Calculated properties

Calculations on Ba2PtTiO6 (space group Fm-3m) with DFT-r2SCAN yield a vertical energy gap from the conduction band edge to the next band up of 0.00 eV, a minimum splitting between the top two valence bands near the VBM of 0.00 eV, a hole effective mass in the lightest direction of 2.53 m_0, an effective hole mass mh* along the direction of largest mass of 2.53 m_0, an energy separation between the VBM and the opposite-spin valence band edge of 0.00 eV and a splitting between the top two valence bands at the VBM of 0.00 eV.

Calculations on H4Lu2O2Sr (space group #164) with DFT-r2SCAN yield a vertical energy gap from the conduction band edge to the next band up of 2.16 eV, a minimum splitting between the top two valence bands near the VBM of 0.77 eV, a hole effective mass in the lightest direction of 1.34 m_0, an effective hole mass mh* along the direction of largest mass of 1.39 m_0, an energy separation between the VBM and the opposite-spin valence band edge of 0.00 eV and a splitting between the top two valence bands at the VBM of 1.30 eV.

Calculations on Ca3PbS4 (space group I4/mmm) with r2SCAN+rVV10 yield a vertical energy gap from the conduction band edge to the next band up of 1.74 eV, a minimum splitting between the top two valence bands near the VBM of 1.64 eV, a hole effective mass in the lightest direction of 0.14 m_0, an energy separation between the VBM and the opposite-spin valence band edge of 0.00 eV, a splitting between the top two valence bands at the VBM of 1.73 eV and an average effective mass of the heavier carrier of 0.38 m_0.

With DFT-r2SCAN, we obtain for Ca2Cl2O (space group #14) a vertical energy gap from the conduction band edge to the next band up of 0.80 eV, a minimum splitting between the top two valence bands near the VBM of 0.00 eV, a hole effective mass in the lightest direction of 3.30 m_0, an effective hole mass mh* along the direction of largest mass of 20.84 m_0, an energy separation between the VBM and the opposite-spin valence band edge of 0.00 eV and a splitting between the top two valence bands at the VBM of 0.01 eV.

With r2SCAN+rVV10, we obtain for As2Br2Cd3Hg (space group #51) a vertical energy gap from the conduction band edge to the next band up of 1.10 eV, a minimum splitting between the top two valence bands near the VBM of 0.00 eV, a hole effective mass in the lightest direction of 0.22 m_0, an effective hole mass mh* along the direction of largest mass of 4.58 m_0, an energy separation between the VBM and the opposite-spin valence band edge of 0.00 eV and a splitting between the top two valence bands at the VBM of 0.21 eV.

Calculations on Ba2O6PbTi (space group #99) with DFT-r2SCAN yield a vertical energy gap from the conduction band edge to the next band up of 2.57 eV, a minimum splitting between the top two valence bands near the VBM of 0.20 eV, a hole effective mass in the lightest direction of 1.05 m_0, an energy separation between the VBM and the opposite-spin valence band edge of 0.00 eV and a splitting between the top two valence bands at the VBM of 0.29 eV.

Calculations on PbS2Sn (space group #26) with r2SCAN+rVV10 yield a vertical energy gap from the conduction band edge to the next band up of 0.98 eV, a minimum splitting between the top two valence bands near the VBM of 0.19 eV, a hole effective mass in the lightest direction of 0.35 m_0, an effective hole mass mh* along the direction of largest mass of 1.30 m_0, an energy separation between the VBM and the opposite-spin valence band edge of 0.00 eV and a splitting between the top two valence bands at the VBM of 0.52 eV.

Calculations on GeSi2O6 (space group P212121) with DFT-r2SCAN yield a vertical energy gap from the conduction band edge to the next band up of 0.16 eV, a minimum splitting between the top two valence bands near the VBM of 0.00 eV, a hole effective mass in the lightest direction of 2.71 m_0, an energy separation between the VBM and the opposite-spin valence band edge of 0.00 eV and a splitting between the top two valence bands at the VBM of 0.00 eV.

With DFT-r2SCAN, we obtain for KAg2SbS4 (space group I-42m) a vertical energy gap from the conduction band edge to the next band up of 2.23 eV, a minimum splitting between the top two valence bands near the VBM of 0.99 eV, a hole effective mass in the lightest direction of 0.59 m_0, an effective hole mass mh* along the direction of largest mass of 0.97 m_0, an energy separation between the VBM and the opposite-spin valence band edge of 0.00 eV and a splitting between the top two valence bands at the VBM of 1.15 eV.

With r2SCAN+rVV10, we obtain for Y2Sn2O5S2 (space group I4/mmm) a vertical energy gap from the conduction band edge to the next band up of 1.16 eV, a minimum splitting between the top two valence bands near the VBM of 0.00 eV, a hole effective mass in the lightest direction of 0.55 m_0, an energy separation between the VBM and the opposite-spin valence band edge of 0.00 eV and a splitting between the top two valence bands at the VBM of 0.00 eV.

With DFT-r2SCAN, we obtain for Mg4HfN4 (space group I-4) a vertical energy gap from the conduction band edge to the next band up of 3.34 eV, a minimum splitting between the top two valence bands near the VBM of 0.04 eV, a hole effective mass in the lightest direction of 2.94 m_0, an effective hole mass mh* along the direction of largest mass of 12.14 m_0, an energy separation between the VBM and the opposite-spin valence band edge of 0.00 eV and a splitting between the top two valence bands at the VBM of 0.20 eV.

Calculations on Al2GeO6Sr (space group #14) with DFT-r2SCAN yield a vertical energy gap from the conduction band edge to the next band up of 1.88 eV, a minimum splitting between the top two valence bands near the VBM of 0.00 eV, a hole effective mass in the lightest direction of 5.25 m_0, an effective hole mass mh* along the direction of largest mass of 9.15 m_0, an energy separation between the VBM and the opposite-spin valence band edge of 0.00 eV and a splitting between the top two valence bands at the VBM of 0.15 eV.

Calculations on AsBaCa2Cd5MgP5 (space group #8) with DFT-r2SCAN yield a vertical energy gap from the conduction band edge to the next band up of 0.31 eV, a minimum splitting between the top two valence bands near the VBM of 0.00 eV, a hole effective mass in the lightest direction of 0.38 m_0, an effective hole mass mh* along the direction of largest mass of 0.77 m_0, an energy separation between the VBM and the opposite-spin valence band edge of 0.00 eV and a splitting between the top two valence bands at the VBM of 0.01 eV.

With DFT-r2SCAN, we obtain for Cd3S4Zn (space group #121) a vertical energy gap from the conduction band edge to the next band up of 2.11 eV, a minimum splitting between the top two valence bands near the VBM of 0.00 eV, a hole effective mass in the lightest direction of 0.83 m_0, an effective hole mass mh* along the direction of largest mass of 0.89 m_0, an energy separation between the VBM and the opposite-spin valence band edge of 0.00 eV and a splitting between the top two valence bands at the VBM of 0.00 eV.

Calculations on CaAl2GeO6 (space group P21/c) with DFT-r2SCAN yield a vertical energy gap from the conduction band edge to the next band up of 1.87 eV, a minimum splitting between the top two valence bands near the VBM of 0.00 eV, a hole effective mass in the lightest direction of 3.06 m_0, an effective hole mass mh* along the direction of largest mass of 9.84 m_0, an energy separation between the VBM and the opposite-spin valence band edge of 0.00 eV and a splitting between the top two valence bands at the VBM of 0.23 eV.

With DFT-r2SCAN, we obtain for stannite-type Ag2GeS4Zn a vertical energy gap from the conduction band edge to the next band up of 2.01 eV, a minimum splitting between the top two valence bands near the VBM of 0.00 eV, a hole effective mass in the lightest direction of 0.85 m_0, an effective hole mass mh* along the direction of largest mass of 1.14 m_0, an energy separation between the VBM and the opposite-spin valence band edge of 0.00 eV and a splitting between the top two valence bands at the VBM of 0.00 eV.

Calculations on MgO5Zn4 (space group #36) with DFT-r2SCAN yield a vertical energy gap from the conduction band edge to the next band up of 3.70 eV, a minimum splitting between the top two valence bands near the VBM of 0.00 eV, a hole effective mass in the lightest direction of 1.51 m_0, an effective hole mass mh* along the direction of largest mass of 6.00 m_0, an energy separation between the VBM and the opposite-spin valence band edge of 0.00 eV and a splitting between the top two valence bands at the VBM of 0.04 eV.

Calculations on Ti3GeO8 (space group P-4m2) with a calculation of effective masses (r2SCAN on HSE06's structure, without spin-orbit coupling) yield a vertical energy gap from the conduction band edge to the next band up of 0.24 eV, a minimum splitting between the top two valence bands near the VBM of 0.31 eV, a hole effective mass in the lightest direction of 1.41 m_0, an effective hole mass mh* along the direction of largest mass of 3.03 m_0, an energy separation between the VBM and the opposite-spin valence band edge of 0.00 eV and a splitting between the top two valence bands at the VBM of 0.41 eV.

With DFT-r2SCAN, we obtain for double perovskite AlO6SbSr2 a vertical energy gap from the conduction band edge to the next band up of 2.94 eV, a minimum splitting between the top two valence bands near the VBM of 0.00 eV, a hole effective mass in the lightest direction of 1.71 m_0, an effective hole mass mh* along the direction of largest mass of 1.71 m_0, an energy separation between the VBM and the opposite-spin valence band edge of 0.00 eV and a splitting between the top two valence bands at the VBM of 0.00 eV.

Calculations on AsBrCdHg (space group #51) with r2SCAN+rVV10 yield a vertical energy gap from the conduction band edge to the next band up of 0.97 eV, a minimum splitting between the top two valence bands near the VBM of 0.00 eV, a hole effective mass in the lightest direction of 0.19 m_0, an effective hole mass mh* along the direction of largest mass of 6.67 m_0, an energy separation between the VBM and the opposite-spin valence band edge of 0.00 eV and a splitting between the top two valence bands at the VBM of 0.20 eV.

Calculations on Ge2SSe (space group #26) with DFT-r2SCAN yield a vertical energy gap from the conduction band edge to the next band up of 1.59 eV, a minimum splitting between the top two valence bands near the VBM of 0.07 eV, a hole effective mass in the lightest direction of 0.45 m_0, an effective hole mass mh* along the direction of largest mass of 1.21 m_0, an energy separation between the VBM and the opposite-spin valence band edge of 0.00 eV and a splitting between the top two valence bands at the VBM of 0.56 eV.

Calculations on Ba3Hf3O13Si2 (space group #189) with DFT-r2SCAN yield a vertical energy gap from the conduction band edge to the next band up of 0.27 eV, a minimum splitting between the top two valence bands near the VBM of 0.00 eV, a hole effective mass in the lightest direction of 3.47 m_0, an effective hole mass mh* along the direction of largest mass of 29.05 m_0, an energy separation between the VBM and the opposite-spin valence band edge of 0.00 eV and a splitting between the top two valence bands at the VBM of 0.08 eV.

With r2SCAN+U, we obtain for CoMnO6Tl2 (space group #146) a vertical energy gap from the conduction band edge to the next band up of 1.62 eV, a minimum splitting between the top two valence bands near the VBM of 0.00 eV, a hole effective mass in the lightest direction of 1.31 m_0, an effective hole mass mh* along the direction of largest mass of 1.62 m_0, an energy separation between the VBM and the opposite-spin valence band edge of 0.09 eV and a splitting between the top two valence bands at the VBM of 0.27 eV.

Calculations on BaO13Si3Y4 (space group #173) with DFT-r2SCAN yield a vertical energy gap from the conduction band edge to the next band up of 0.33 eV, a minimum splitting between the top two valence bands near the VBM of 0.19 eV, a hole effective mass in the lightest direction of 2.12 m_0, an energy separation between the VBM and the opposite-spin valence band edge of 0.00 eV and a splitting between the top two valence bands at the VBM of 0.40 eV.

Calculations on Ge4S7SeSn4 (space group #4) with DFT-r2SCAN yield a vertical energy gap from the conduction band edge to the next band up of 0.09 eV, a minimum splitting between the top two valence bands near the VBM of 0.22 eV, a hole effective mass in the lightest direction of 0.25 m_0, an effective hole mass mh* along the direction of largest mass of 2.06 m_0, an energy separation between the VBM and the opposite-spin valence band edge of 0.00 eV and a splitting between the top two valence bands at the VBM of 0.57 eV.

Calculations on CrS3Y (space group #62) with DFT-r2SCAN yield a vertical energy gap from the conduction band edge to the next band up of 0.06 eV, a minimum splitting between the top two valence bands near the VBM of 0.00 eV, a hole effective mass in the lightest direction of 1.65 m_0, an effective hole mass mh* along the direction of largest mass of 5.08 m_0, an energy separation between the VBM and the opposite-spin valence band edge of 0.02 eV and a splitting between the top two valence bands at the VBM of 0.28 eV.

Calculations on GaH4NO4Si (space group #33) with DFT-r2SCAN yield a vertical energy gap from the conduction band edge to the next band up of 2.11 eV, a minimum splitting between the top two valence bands near the VBM of 0.00 eV, a hole effective mass in the lightest direction of 11.55 m_0, an effective hole mass mh* along the direction of largest mass of 37.84 m_0, an energy separation between the VBM and the opposite-spin valence band edge of 0.00 eV and a splitting between the top two valence bands at the VBM of 0.00 eV.

Calculations on F3MgNZn2 (space group #123) with DFT-r2SCAN yield a vertical energy gap from the conduction band edge to the next band up of 2.20 eV, a minimum splitting between the top two valence bands near the VBM of 0.00 eV, a hole effective mass in the lightest direction of 0.75 m_0, an effective hole mass mh* along the direction of largest mass of 1.20 m_0, an energy separation between the VBM and the opposite-spin valence band edge of 0.00 eV and a splitting between the top two valence bands at the VBM of 0.00 eV.

With DFT-r2SCAN, we obtain for AlGaO3 (space group #33) a vertical energy gap from the conduction band edge to the next band up of 1.84 eV, a minimum splitting between the top two valence bands near the VBM of 0.00 eV, a hole effective mass in the lightest direction of 4.01 m_0, an effective hole mass mh* along the direction of largest mass of 25.34 m_0, an energy separation between the VBM and the opposite-spin valence band edge of 0.00 eV and a splitting between the top two valence bands at the VBM of 0.01 eV.

With DFT-r2SCAN, we obtain for CrS3Tm (space group #182) a vertical energy gap from the conduction band edge to the next band up of 0.66 eV, a minimum splitting between the top two valence bands near the VBM of 0.12 eV, a hole effective mass in the lightest direction of 1.87 m_0, an effective hole mass mh* along the direction of largest mass of 3.92 m_0, an energy separation between the VBM and the opposite-spin valence band edge of 0.00 eV and a splitting between the top two valence bands at the VBM of 0.20 eV.

With DFT-r2SCAN, we obtain for β-SrBr2 (space group Fm-3m) a vertical energy gap from the conduction band edge to the next band up of 0.85 eV, a minimum splitting between the top two valence bands near the VBM of 0.25 eV, a hole effective mass in the lightest direction of 0.90 m_0, an effective hole mass mh* along the direction of largest mass of 0.90 m_0, an energy separation between the VBM and the opposite-spin valence band edge of 0.00 eV and a splitting between the top two valence bands at the VBM of 0.44 eV.

Calculations on AgInAlOF5 (space group Imma) with r2SCAN+rVV10 yield a vertical energy gap from the conduction band edge to the next band up of 3.44 eV, a minimum splitting between the top two valence bands near the VBM of 0.25 eV, a hole effective mass in the lightest direction of 1.41 m_0, an effective hole mass mh* along the direction of largest mass of 9.50 m_0, an energy separation between the VBM and the opposite-spin valence band edge of 0.00 eV and a splitting between the top two valence bands at the VBM of 0.30 eV.